We ran r2SCAN+rVV10 on the etch step *Ga + *OH + HI(g) → *Ga-I + H2O(g) (HI turning OH into H2O, with its I going to Ga) on amorphous InGaZnO4 (6.9 OH/nm²) (surface area of 1.16 nm² per cell) (remark: one patch of a glass that a learned potential made; the surface is metastable, as it has a lower form) and found that its Ga-I distance of the newly formed bond in the product is 2.50 Å.
We ran transition-state theory on optB88-vdW//r2SCAN+rVV10 on CF3COOH adsorbed on SiOCH, modeled as methylated amorphous SiO2 with 2.8 Si-CH3 and 1.4 OH per nm² (A = 1.45 nm² per cell) (remark: not checked against measurements; one patch of a glass that a learned potential made; the slab may have a lower form) and found that its activation energy for molecular desorption from the Arrhenius equation at 250 °C is 0.79 eV, its log10 of the rate coefficient for molecular desorption in s⁻¹ at 150 °C is 8.2, its log10 of the rate coefficient for molecular desorption in s⁻¹ at 250 °C is 10.0, its log10 of the rate coefficient for molecular desorption in s⁻¹ at 350 °C is 11.2 and its log10 of the rate coefficient for molecular desorption in s⁻¹ at 450 °C is 12.0.
When adsorbed Ti(NH3)Br3 on N/Ti-terminated TiN(100) is calculated with rev-vdW-DF2, the longest N–H bond in the adsorbed species is 1.04 Å.
When Cu(111) with one Cu atom 4.1 Å below the surface replaced by Ge is calculated with rev-vdW-DF2 (remark: this method missed its lab check on pure metals), the formation energy of substitutional Ge on the Cu site (referenced to the elemental solids) is 0.03 eV.
We ran HSE06-D3(BJ)//r2SCAN+rVV10 with a ωB97M-V cluster correction on the reaction SiH2Cl2(g) → SiH2Cl* + Cl* (dissociative adsorption) at the two atoms of one dimer (bare Si and bare Si) on otherwise H-covered Si0.25Ge0.75(001)-2×1 (2.51 nm² cell) (remark: r2SCAN+rVV10 missed its lab check on barriers; one random arrangement of the alloy) and found that its barrier height referenced to the adsorbed state is 0.17 eV, its energy of the transition state above the separated reactants is -0.40 eV, its E_a,rev is 2.06 eV and its overall reaction barrier, maximum energy rise from any state to a subsequent state is 0.17 eV.
When the Si-Si cleavage step in aqueous HF2⁻ etching of the silicon beneath the native oxide (modeled with the Si(OSiH3)(SiH3)2-SiH3 cluster) (3 additional explicit water molecules, 1 M etchant, direct pathway without adduct formation) is calculated with ωB97M-V/SMD//B3LYP-D4 (remark: this method missed its lab check), the electronic energy of the entrance-channel complex relative to the separated-reactant asymptote is -27.6 kJ mol⁻¹, the electronic energy of the first transition state relative to the separated reactants (Si-F forms, Si-Si breaks and H transfer) is 30.1 kJ/mol, the electronic energy of the reaction intermediate (bond broken, new group bound to the centre) relative to the isolated reactants is 14.4 kJ mol⁻¹, the relative electronic energy of TS2 (2 H transfers, separated reactants as zero) is 26.8 kJ mol⁻¹ and the electronic energy ΔE of the product complex referenced to the free reactants is -154.4 kJ mol⁻¹.
When the reaction O-H* + Ru(EtCp)2 → O-Ru(EtCp)* + EtCpH (Ru(EtCp)2 = bis(ethylcyclopentadienyl)ruthenium) at a full inhibitor layer of 3-hexyne (bound by hexyne + H* → C6H11*; 2.5 per nm²) on OH-terminated amorphous HfO2 (6.7 OH nm⁻²) (in-plane cell area 1.19 nm², pressure of the gas 10 Pa) is calculated with transition-state theory on optB88-vdW//r2SCAN+rVV10 (remark: not checked against measurements; from a constrained structure, not a true saddle; one patch of a glass that a learned potential made; with estimated vibrations), the Arrhenius activation energy referenced to the adsorbed state at 250 °C is 2.53 eV, the decadic logarithm of the rate coefficient in s⁻¹ for reaction out of the adsorbed state at 250 °C is -11.9 and the log10 of the reaction probability at 250 °C is -21.8.
When the reaction H2* → 2 H* on Ru(0001) precovered with 1.3 chd per nm² (1.59 nm² cell, chd: 1,3-cyclohexadiene) is calculated with harmonic transition-state theory on optB88-vdW//rev-vdW-DF2 (remark: the same calculation in rev-vdW-DF2 missed its lab check on clean surfaces' barriers; the search may have missed a lower arrangement of the layer), the log10(k_f/s⁻¹) at 200 °C is 13.0, the log10(k_f/s⁻¹) at 300 °C is 13.1, the log10(k_f/s⁻¹) at 400 °C is 13.1, the base-10 logarithm of the per-site reverse rate constant in s⁻¹ at 300 °C and unit coverages is 8.0 and the log10 of the reactive sticking probability at 300 °C, assuming no blocking by the layer is 0.0.
We ran r2SCAN molecular dynamics on a recoiling S atom in WS2 (2H polytype, bonded to 3 W, 150-atom cell at 0 K, at r2SCAN+rVV10's lattice, kicked about 3° off the line of one of its bonds, away from that neighbour, 98° from pointing at a bonded neighbour, 133° from the c axis, on a line that passes 0.3 Å from the S atom 4.8 Å ahead, one trajectory after a recoil of 9.95 eV) and found that its E_kin of the PKA at 40.23 fs is 1.94 eV, its E_kin of the PKA at 60.65 fs is 0.47 eV, its E_kin of the PKA at 87.19 fs is 0.45 eV, its E_kin of the PKA at 134.95 fs is 0.76 eV, its E_kin of the PKA at 198.59 fs is 0.19 eV and its E_kin of the PKA at 294.13 fs is 0.02 eV.
We ran HISS on a vacancy of Si next to a vacancy of Si in diamond cubic Si (Fd-3m) (net spin 0 μB at charge 0 and 1 μB at charge -1) (remark: may be a broken-symmetry spin state; the spin is unsure; such values missed their lab check) and found that its lattice relaxation energy in charge state 0, starting from the relaxed structure of charge state -1 is 0.24 eV, its Huang–Rhys factor in charge state 0, starting from the geometry of charge state -1 is 16, its effective vibrational quantum ħΩ at charge 0 along the generalized coordinate Q between charge states 0 and -1 is 15 meV, its lattice relaxation energy in charge state -1, starting from the relaxed structure of charge state 0 is 0.23 eV, its Huang–Rhys factor in charge state -1, starting from the geometry of charge state 0 is 17 and its effective vibrational quantum ħΩ at charge -1 along the generalized coordinate Q between charge states 0 and -1 is 14 meV.
When TiO2:Pb,Ta (rutile, 1 Pb_Ti + 2 Ta_Ti in 8 f.u.) (lowest-energy ordering found, stress-free Cm structure, ideal rutile setting with a ≤ b, clamped single-domain response at 0 K) is calculated with LDA (remark: the same calculation in r2SCAN+rVV10 missed its lab check; the cell is polar, so this may be a frozen ferroelectric's response; undoped rutile TiO2 comes out much too soft), the relative permittivity ε_r in the c direction from the D–E chord between ±1 MV/cm is 43.0, the induced dipole moment per unit volume at 1 MV/cm along +c or −c, whichever is dielectrically stiffer is 3.63 μC cm⁻², the electrostatic energy density stored under a c-axis field of 1 MV/cm in the stiffer sense is 1.81 J/cm³, the polarization change ΔP from 0 to 1 MV/cm along the softer of the ±c directions is 3.80 μC cm⁻² and the electrostatic energy density stored under a field of 1 MV/cm applied in the softer sense of the c axis is 1.93 J/cm³.
We ran rev-vdW-DF2 on the formation of CCC* and adsorbed atomic carbon from CCCC* on Ru/Si-terminated RuSi(110) (structure type CsCl) (remark: the surface itself rearranges) and found that its C–C separation in the transition state of the bond undergoing scission is 2.18 Å, its ν_imag of the transition state (magnitude, slab frozen) is 348 cm-1, its net charge on the adsorbate at the saddle point (Bader partitioning) is -2.95 e and its ZPVE correction to the forward barrier height is -0.07 eV.
We ran r2SCAN on the fluorine-oxygen pair (FO–ON) in sinoite (Si2N2O) (charge state 0) (remark: such values missed their lab check) and found that its initial-state N 1s core-level shift ΔE_B with respect to the perfect crystal for the atom at 3.6 Å from the defect centre is -0.04 eV, its initial-state N 1s core-level shift ΔE_B with respect to the perfect crystal for the atom at 4.0 Å from the defect centre is 0.17 eV, its initial-state O 1s core-level shift ΔE_B with respect to the perfect crystal for the atom at 4.3 Å from the defect centre is -0.29 eV, its initial-state O 1s core-level shift ΔE_B with respect to the perfect crystal for the atom at 4.5 Å from the defect centre is 0.15 eV, its initial-state N 1s core-level shift ΔE_B with respect to the perfect crystal for the atom at 4.7 Å from the defect centre is 0.00 eV and its initial-state N 1s core-level shift ΔE_B with respect to the perfect crystal for the atom at 4.9 Å from the defect centre is 0.05 eV.
We ran RPBE on N_i at the (101) twin boundary in MnP-type NiSi (1 solute atom per 1.01 nm²) (remark: not checked against measurements) and found that its E_seg at the most stable site, relative to a bulk NiSi interstitial site (negative = bound) is -1.07 eV.
When an isolated pair of neutral Kr and Tl atoms (lowest electronic state found, the interaction energy over the bare nuclei's repulsion) is calculated with scalar-relativistic r2SCAN (remark: not checked against measurements; lacks spin-orbit coupling, which matters here), the screening function at an interatomic distance of 1.8 Å is 0.000548, the screening function at an interatomic distance of 2 Å is 0.000309, the screening function at an interatomic distance of 2.2 Å is 0.000172, the screening function at an interatomic distance of 2.4 Å is 9.28e-05, the screening function at an interatomic distance of 2.6 Å is 4.75e-05 and the screening function at an interatomic distance of 2.8 Å is 2.21e-05.
We ran optB88-vdW//rev-vdW-DF2 on the reaction Pt(cyclo[CH2CH2CHCHCH2CHCHCH])* → Pt* + cyclo[CH2CH2CHCHCH2CHCHCH]* on Si-terminated PtSi(011) (axes b < a < c) (remark: this method puts whole depositions too far uphill; the surface itself rearranges) and found that its surface reaction energy ΔE, each adsorbate in its own cell is 0.65 eV.